Calculated properties

r²SCAN+rVV10 run on (101) surface of α-cristobalite SiO₂ with 4.9 Q³ silanols/nm², band of the Si-O stretch of OH bonded to Si (mixed with the bend of OH bonded to Si; motion of the slab's own bonds; the lower in wavenumber of 2 such; one mode per cell) at the reacting site after the step O-SiMe3* + BCl3 → O-BCl2* + SiMe3Cl (earlier: SiMe3(NMe2) binds at O-H and loses NMe2 as HNMe2), simulation cell of 1.6 nm² (remark: such values missed their lab check in r2SCAN+rVV10; the product may have lower forms) finished: harmonic vibrational frequency = 887 cm-1
r2SCAN meta-GGA run on orthorhombic HfO₂ [#29], nitrogen substituting for oxygen adjacent to nitrogen substituting for oxygen, charge +3, at a 3-fold site of O and a 4-fold site of O, C1 symmetry, local vibrational mode: the only one, mainly a stretch of N-N (remark: its lab check passed, but had no case like this) finished: harmonic frequency = 1922 cm-1, harmonic wavenumber ν̃ with both of the defect's nitrogen-14 atoms replaced by nitrogen-15 = 1857 cm-1
GGA-PBEsol run on amorphous Si3N4 with 4.3 NH2 and 4.3 NH per nm², band of the symmetric N-H stretch of weakly hydrogen-bonded NH2 bonded to Si (one mode per cell) at the reacting site after the step N-H* + Hf(NMe2)4 → N-Hf(NMe2)3* + HNMe2, 1.2 nm² cell (remark: such values missed their lab check in r2SCAN+rVV10; one small patch, and a learned potential made the glass; the product may have lower forms) finished: harmonic vibrational frequency = 3341 cm-1
r2SCAN meta-GGA run on hexagonal GaN, beryllium substituting for gallium adjacent to beryllium substituting for gallium, charge -1, Cs symmetry, local vibrational mode: the 7th highest of 9, in a phonon gap (remark: its lab check passed, but had no case like this) finished: harmonic frequency = 453 cm-1
r²SCAN+rVV10 run on otherwise H-terminated Ge(110), band of the symmetric stretch of H bonded to B and Ge (one mode per cell) at the reacting site after the step B2H6(g) → BH3* + BH3(g) (at two bonded surface atoms (bare Ge and bare Ge)), simulation cell of 1.4 nm² (remark: the product may have lower forms) finished: harmonic vibrational frequency = 1579 cm-1, harmonic frequency with H replaced by D = 1143 cm-1
r²SCAN+rVV10 run on amorphous InGaZnO₄ surface with 6.9 OH groups per nm², band of the O-H stretch of OH bonded to Ga and Mo (one mode per cell) at the reacting site after the step O-H* + MoO2Cl2 → O-MoO2Cl* + HCl, simulation cell of 1.2 nm² (remark: such values missed their lab check in r2SCAN+rVV10; one small patch, and a learned potential made the glass; the product may have lower forms) finished: harmonic vibrational frequency = 3783 cm-1, band position with Morse anharmonic correction = 3595 cm-1, harmonic frequency with H replaced by D = 2754 cm-1
rev-vdW-DF2 run on otherwise clean Si(111)-2×2 with adatoms, band of the bend of GeH bonded to three Si (mixed with the bend of SiH bonded to four Si; 2 modes per cell) at the reacting site before the step H* + H* → H2(g) (at an adatom and the nearest rest atom (Si-H and Ge-H)), simulation cell of 1.5 nm² finished: mean harmonic wavenumber weighted by IR intensity = 553 cm-1
r²SCAN+rVV10 run on hydroxylated α-Al2O3(0001), with 15.3 bridging OH per nm², band of the C-C stretch of CH bonded to two C and Ru (mixed with the bend of CH bonded to two C and Ru; the lower in wavenumber of 2 such; 2 modes per cell) at the reacting site after the step O-H* + Ru(EtCp)2 → O-Ru(EtCp)* + EtCpH, 1.4 nm² cell (remark: such values missed their lab check in r2SCAN+rVV10; the product may have lower forms) finished: mean harmonic wavenumber weighted by IR intensity = 1387 cm-1, harmonic frequency with H replaced by D = 1319 cm-1
rev-vdW-DF2 run on clean Ru(0001), band of the rock of CH3 bonded to Ga (the higher in wavenumber of 2 such; one mode per cell) at the reacting site after the step GaMe3 → GaMe2* + Me*, simulation cell of 1.0 nm² (remark: such values missed their lab check in r2SCAN+rVV10; the product may have lower forms) finished: harmonic vibrational frequency = 764 cm-1